crystal	case	method	remark	initial-state Ti 2p binding-energy shift from the perfect crystal (mean over 4 atoms 3.2 Å from the defect's centre) [eV]	initial-state Ti 2p binding-energy shift from the perfect crystal (mean over 4 atoms 3.9 Å from the defect's centre) [eV]	initial-state Ti 2p binding-energy shift from the perfect crystal (one atom 4.9 Å from the defect's centre) [eV]
anatase titanium dioxide	bismuth substitutional on titanium (BiTi), charge +1	r2SCAN	such values missed their lab check, which had only other elements	0.02	0.04	0.08